1. hexagonal Ba2Cu2PSb in P-6m2, no. 187: PET-OMAD-S (machine-learned potential) bulk modulus 53 GPa
2. Pd5CoGeSi2 in Amm2: PET-OMat-S (machine-learned potential) bulk modulus 159 GPa
3. Sc2AlN3 in C2/m: PBE bulk modulus 204 GPa
4. orthorhombic WMo in Cmmm, no. 65: r2SCAN bulk modulus 303 GPa